Ta4Co2N (Fd-3m): theory against experiment

Lattice constant a: calculated: DFT-PBE 11.6 Å | expt.: 11.53 Å (eta (filled Ti2Ni type))